DFT results

Within r²SCAN with a full core hole, an O atom (neighbours In at 2.07 Å (which has 6 O), In at 2.10 Å (5 O), In at 2.12 Å (5 O); 2.43 Å from the defect) at an O vacancy (charge +2; the missing O was bonded to 2 In, 1 Ga and 1 Zn; nearest metals Zn at 2.2 Å, In at 2.5 Å, In at 2.6 Å, Ga at 3.0 Å and Ga at 3.3 Å) in amorphous InGaZnO4 with a low mass density of 5.53 g cm⁻³ (1 eV broadening applied, energy calibrant: measured ZnO peak) (remark: such values missed their lab check; a learned potential made the glass; includes a lasting rearrangement of the glass) is found to have an O K-edge absorption onset at a cross section of 0.25 Mb of 530.86 eV, a spectral centroid Ec of the oxygen K-edge absorption in the range 528 to 548 eV of 538.23 eV, a position of the 1st of 2 absorption peaks at the O K edge of 532.6 eV and a photon energy of O K-edge absorption peak 2 of 2 of 538.6 eV.